Calculated properties

Formula & System & Method & Minimum B-N bond distance at the defect site [Å] \\
\hline
wurtzite gallium mononitride & Zn_Ga-B_Ga associate, C1-symmetric defect with net charge -1 & PBEsol at r²SCAN's lattice & 1.605 \\